First-principles data

Ti adatom on a freestanding 2H-MoS₂ monolayer / HSE06 (remark: such sites, shapes and spins missed their lab check) / vertical height of Ti above the outermost atomic layer of the monolayer, charge state +1: 1.51 Å / net atomic charge of Ti from Bader analysis, charge state +1: 1.26 e / net magnetic moment from spin at q = 0: 0.0 μB / nearest-neighbor Ti–S distance in charge state 0: 2.11 Å / net atomic charge of Ti from Bader analysis, charge state 0: 1.48 e